Computed values

According to r²SCAN, β-B2Mo (at 300 kelvin) has a third-order anharmonic force in classically sampled thermal configurations as a percent of the harmonic force of 13, a percentage share of four-phonon interactions in the scattering of heat-conducting phonons of 1 and a tunnelling contribution as a percentage of thermal conductivity of 0.00.

According to r²SCAN, trigonal AgScSe2 in P-3m1 has an average on-site force constant of Ag of 26 N/m, an average on-site force constant of Sc of 103 N/m and an average on-site force constant of Se of 96 N/m.

According to r2SCAN + SOC, orthorhombic BaCaPb in Pnma (remark: The undoped crystal's own electrons and holes change the coefficient by 10 μV/K or more up to 10¹⁹ per cm³ at 600 K and up to 10²⁰ at 900 K, and the second set's often at heavier doping and lower temperature too. Those values, of which some even have their sign reversed, hang on the gap, and on giving electrons and holes the same relaxation time. r2SCAN usually makes a gap too narrow. HSE06 gives these bands a gap of 0.38 eV) has a 300 K conductivity-to-relaxation-time ratio (undoped) of 0.0063 ×10¹⁸ per Ω m s, a 600 K conductivity-to-relaxation-time ratio (undoped) of 0.32 ×10¹⁸ per Ω m s and a 900 K conductivity-to-relaxation-time ratio (undoped) of 1.3 ×10¹⁸ per Ω m s.

At the r²SCAN level, hexagonal NaNbSSe in P6_3mc (at 300 kelvin) shows a median vg (heat carriers, highest-κ direction) of 2.3 km s⁻¹ and a median lifetime of heat-carrying phonons along the direction of highest thermal conductivity of 11 ps.

At the r²SCAN level, L10 FePd (at 600 kelvin) shows an upper cut-off frequency enclosing 50% of the integrated spectral thermal conductivity κ(ω) of 92 cm-1 and an upper cut-off frequency enclosing 90% of the integrated spectral thermal conductivity κ(ω) of 177 cm-1.

At the r²SCAN level, tetragonal Co2DySi2 in I4/mmm shows a √⟨u²⟩ per Cartesian component for Dy at 0 K of 0.031 angstrom, a √⟨u²⟩ per Cartesian component for Co at 0 K of 0.037 angstrom and a √⟨u²⟩ per Cartesian component for Si at 0 K of 0.044 angstrom.

According to HSE06 + SOC, electrons in Sr2HfSnO6 in P21/c has a maximum power factor per unit relaxation time (PF/τ) at 300 K of 6.1 ×10¹⁰ W/(m K² s), a maximum power factor per unit relaxation time (PF/τ) at 600 K of 21 ×10¹⁰ W/(m K² s) and a maximum power factor per unit relaxation time (PF/τ) at 900 K of 39 ×10¹⁰ W/(m K² s).

At the r2SCAN + SOC level, electrons in orthorhombic AgCu2PS4 in Pmn2_1 shows a thermoelectric power at 300 K and a carrier density of 1e+18 cm⁻³ of -327 μV K⁻¹, a thermoelectric power at 300 K and a carrier density of 1e+19 cm⁻³ of -154 μV K⁻¹, a thermoelectric power at 300 K and a carrier density of 1e+20 cm⁻³ of -109 μV K⁻¹ and a thermoelectric power at 300 K and a carrier density of 1e+21 cm⁻³ of -61 μV K⁻¹.

At the r2SCAN+rVV10 level, BaIn2Te2Se2 in Cccm shows a first moment of the normalized barium partial phonon density of states of 76 cm-1, a first moment of the normalized indium partial phonon density of states of 119 cm-1, a first moment of the normalized tellurium partial phonon density of states of 99 cm-1 and a first moment of the normalized selenium partial phonon density of states of 127 cm-1.

At the r2SCAN+U+rVV10 level, hexagonal Br9Mo2Rb3 in P6_3/mmc shows a cV(298 K) of 0.291 J/(g K).

According to r2SCAN and r2SCAN+rVV10, BiSb3Te6 in R-3m has a highest polar LO phonon frequency of 160 cm-1.

At the r²SCAN level, CuCdF4 in I4/mcm (at 300 K) shows a third-order anharmonic force in classically sampled thermal configurations as a percent of the harmonic force of 21, a percentage share of four-phonon interactions in the scattering of heat-conducting phonons of 12 and a tunnelling contribution as a percentage of thermal conductivity of 12.

At the r²SCAN level, hexagonal BaIn9Ir2 in P6/mmm shows a phonon energy at which the cumulative resistivity at 77 K reaches 50% of its total of 7.4 meV.

According to r²SCAN, monoclinic NbO4Sn in Cm (remark: has imaginary modes) has a min. phonon freq. (imag. as negative) of -40 cm-1, an upper limit of the phonon spectrum of 890 cm-1 and a highest zone-center longitudinal optical phonon frequency of 863 cm-1.

At the r2SCAN+U and HSE06 level, cubic F6K2MoNa in Fm-3m (remark: has imaginary modes) shows an ion-clamped dielectric constant of 2.06, a refractive index n of 1.44, a Δn of 0.000, a sub-bandgap reflectance of 0.032, an optical polarizability of 9.57 Å³ per formula unit and a highest polar LO phonon frequency of 566 cm-1.

According to r²SCAN, CaLaAgF6 in P3 has an average on-site force constant of Ag of 60 N/m, an average on-site force constant of Ca of 111 N/m, an average on-site force constant of La of 243 N/m and an average on-site force constant of F of 81 N/m.